CoPS [Pca2_1], (100) surface plane, 10.7 Å film
functional: HSE12s
remark: doubtful: it includes the strain energy of another functional's geometry
surface energy: 1.4 J/m2